Simulation summary

With r2SCAN, we obtain for SnLa2CaN (space group #123) a volume of 26 Å³/atom.
Calculations on the (20-1) facet of Bi14O34S5 (space group #5) with r2SCAN+rVV10 yield a surface energy of 0.5 J/m2.
Calculations on La4AsTe7 (space group #115) with r2SCAN+rVV10 yield a density of 6.83 g/cm³, an energy above competing phases of 12 meV/atom, a cohesive energy of 4.73 eV/atom and a states at Fermi level of 0.15 per eV per atom.
Experimentally, MgSe (zinc blende, F-43m) has a band gap of 4.05 eV (300 K). Calculations on wurtzite magnesium selenide with DD-r2SCANH with spin-orbit coupling yield a calculated band gap of 4.5 eV.
With the RPA on the volume (on r2SCAN's orbitals), we obtain for OsNb2B2 (space group #128) a volume by the RPA of 11.89 Å³ per atom.
Calculations on ScBi5O9 (space group #8) with G₀W₀@r2SCAN (with r2SCAN's spin-orbit coupling added) yield a calculated least direct gap by G0W0 with spin-orbit coupling of 2.45 eV and a calculated excess of the least direct gap over the band gap by G0W0 with spin-orbit coupling of 0.03 eV.
Calculations on SnMgAg2S4 (space group #81) with r2SCAN yield a density of 3.30 g/cm³ and a cohesive energy of 3.36 eV/atom.
Calculations on Hf3Ca2O8 (space group #12) with r2SCAN yield a formation energy of -3.6 eV/atom.
With r2SCAN+rVV10, we obtain for Sn2Na2Se3 (space group #199) a volume of 26 Å³/atom.
Experimentally, Os2Si3 (Pbcn) has a band gap of 2.3 eV (direct, approximate). Calculations on osmium sesquisilicide (Os2Si3) (space group #116) with G₀W₀@r2SCAN yield a least direct gap by G0W0 from r2SCAN of 1.15 eV and an excess of the least direct gap over the band gap by G0W0 from r2SCAN of 0.08 eV.
With r2SCAN+DMFT at 600 K, we obtain for paramontroseite vanadium dioxide (space group #62) a magnetic ions' share of the states at the poorer edge of that gap of 0.00 %.
With HSE06, we obtain for IrKSe2 (space group #164) a calculated least direct gap of 2.19 eV and a calculated band gap with spin-orbit coupling of 1.97 eV.
Calculations on V4CuO11 (space group #8) with HSE06 (remark: the magnetic order is undecided) yield a largest atomic moment of 0.76 μB, a magnetisation of 0.06 T and a lead of parallel spins over the best other order of 0.0 meV per magnetic atom.
Calculations on the (001) facet of Al3Y5C4 (space group #12) with r2SCAN yield a surface energy of 1.1 J/m2.
With r2SCAN, we obtain for ZnBiO2Cl (space group #11) a volume of 19 Å³/atom.
Experiment gives InP (F-43m) a band gap of 1.35 eV (sphalerite, at Γ). Calculations on zinc-blende InP (space group F-43m) with r2SCAN+rVV10 yield a calculated band gap of 1.1 eV.
Measurements on SiC (phase not stated) find a mean surface energy of 2.8 J/m² (ceramic). With r2SCAN, we obtain for the (10-10) facet of 19H-silicon carbide (space group #156) (remark: may be polar) a surface energy of 3.5 J/m2.
Calculations on Cr9CoB6 (space group I4/m) with r2SCAN yield a largest atomic moment of 1.56 μB, a magnetisation of 0.00 T, a size of the spin polarisation at Fermi level of 0.00 % and a lead of parallel spins over the best other order of -21 meV per magnetic atom.
Calculations on the (101) facet of silver(III) oxide (Ag2O3) (space group #43) with r2SCAN (remark: may be polar) yield a surface energy of 0.9 J/m2.
Calculations on AgAlO2 (space group P63/mmc) with r2SCAN+rVV10 yield a bulk modulus of 180 GPa.
With r2SCAN, we obtain for the (110) facet of Cu3AsS4 (space group #121) a surface energy of 0.4 J/m2.
Calculations on the (110) facet of B2 ZnMn with r2SCAN yield a work function of 4.6 eV.
With r2SCAN, we obtain for NiHo2Si (space group #11) (remark: 4f moments left out) a magnetic moment of 0.0 μB/atom.
With r2SCAN, we obtain for the (001) facet of PdNbTi2 (space group #123) a work function of 4.0 eV.